Computed values

Calculations on rhombohedral Fe$_2$BiNbO$_6$ [R3, rhombohedral] with r2SCAN+rVV10 yield an average electron effective mass of 2.08 m0.
With HSE06, we obtain for trigonal SrBa$_2$As$_2$ [P$\bar{3}$m1, trigonal] a computed energy gap of 0.98 eV.